First-principles data

HISS run on a regular Ge-Ge bond with added 2 H near the interface of GeO2 on Ge(001) (model 2), 0.0 Å into the Ge from interface 1 (remark: one site in one model; one charge is only metastable; the passivant doesn't stay bonded at the defect; the defect moves or rebonds away from this site; the same calculation in HSE06 missed its lab check) finished: E_t − E_v (+1/0), Ge = -0.20 eV
r2SCAN+rVV10 run on (101) facet of ZnF2, reaction Zn* + 2 F* + 2 HCl(g) → Zn vacancy + ZnCl2(g) + 2 HF(g) at a top Zn atom (originally bonded to 5 F), 1.32 nm² cell (remark: this method missed its lab check on which materials etch) finished: net reaction energy per atom removed = 2.41 eV